* dried amorphous SiO2, with strained, exposed Si and 1.4 free OH per nm², N atom (in C9H17N2Zr; bonded to 2 C and Zr; N-C 1.44 to 1.46 Å, N-Zr 2.05 Å) of reacted ZrCp(NMe2)3 (split into C9H17N2Zr (on O) and C2H6N (on Si)), coverage 0.69 per nm²: HSE06 ΔSCF on r²SCAN+rVV10 geometries (remark: not checked against measurements; one small patch, and a learned potential made the glass; the surface is metastable, as it has a lower form; other products may be lower) core-level N 1s binding-energy shift (relative to N bonded to 2 C and Zr in gaseous ZrCp(NMe2)3) 0.29 eV
* β-Si3N4, pair made of substitutional phosphorus on the silicon site and substitutional magnesium on the silicon site, charge -1, atom: N with 1 P at 1.57 Å, 1 Si at 1.70 Å and 1 Mg at 1.98 Å, 1.6 Å from the defect: PBEsol ΔSCF on r²SCAN geometries (remark: such values missed their lab check) core-level N 1s binding-energy shift (relative to the same site in the perfect crystal) -0.90 eV, core-level N 1s binding-energy shift (relative to the mean over N's sites in the perfect crystal) -0.81 eV